First-principles data

Q: What does optB88-vdW//r²SCAN+rVV10 give for the reaction O-H* + HfCl4 → O-HfCl3* + HCl at a full inhibitor layer of FC6H4NH2 (bound by FC6H4NH2 + OH* → C6H5NF* + H2O; 3.3 per nm²) on amorphous HfO2 film surface with an areal OH density of 6.7/nm² (1.19 nm² cell) (remark: not checked against measurements; one patch of a glass that a learned potential made)?
A: The net reaction energy with reactants and products at infinite separation is -0.35 eV.